DFT results

r²SCAN with spin-orbit coupling predicts that tetragonal CdAs2 (space group No. 98) has a Rashba coefficient of the conduction edge in r2SCAN of 0.11 eV Å, a share of the conduction edge's spins on one axis in r2SCAN of 85 %, an overall share of the conduction edge's spins on one axis in r2SCAN of 85 % and a valley splitting of the valence edge in r2SCAN of 0.000 meV.

r²SCAN with spin-orbit coupling gives chalcopyrite ZnSiAs2 (space group No. 122) a Rashba coefficient of the conduction edge in r2SCAN of 0.04 eV Å and a valley splitting of the valence edge in r2SCAN of 0.000 meV.

r²SCAN with spin-orbit coupling predicts that Pb3SnSe3I2 (space group P3m1) has a Rashba coefficient of the conduction edge in r2SCAN of 0.96 eV Å, a share of the conduction edge's spins on one axis in r2SCAN of 50 %, an overall share of the conduction edge's spins on one axis in r2SCAN of 50 % and a valley splitting of the valence edge in r2SCAN of 0.000 meV.

r²SCAN with spin-orbit coupling predicts that rhombohedral Sn2AgLiTe3 (space group No. 160) has a Rashba coefficient of the conduction edge in r2SCAN of 0.75 eV Å, a share of the conduction edge's spins on one axis in r2SCAN of 50 %, an overall share of the conduction edge's spins on one axis in r2SCAN of 50 % and a valley splitting of the valence edge in r2SCAN of 0.000 meV.

r²SCAN with spin-orbit coupling predicts that TlF (space group Imm2) has a Rashba coefficient of the conduction edge in r2SCAN of 0.03 eV Å and a valley splitting of the valence edge in r2SCAN of 0.000 meV.

r²SCAN with spin-orbit coupling predicts that monoclinic NbTaO4Br2 (space group No. 6) has a Rashba coefficient of the conduction edge in r2SCAN of 0.10 eV Å, a share of the conduction edge's spins on one axis in r2SCAN of 98 %, an overall share of the conduction edge's spins on one axis in r2SCAN of 98 % and a valley splitting of the valence edge in r2SCAN of 0.000 meV.

r²SCAN with spin-orbit coupling predicts that trigonal SbTeI (space group No. 156) has a Rashba coefficient of the conduction edge in r2SCAN of 2.56 eV Å, a share of the conduction edge's spins on one axis in r2SCAN of 50 %, an overall share of the conduction edge's spins on one axis in r2SCAN of 50 % and a valley splitting of the valence edge in r2SCAN of 0.000 meV.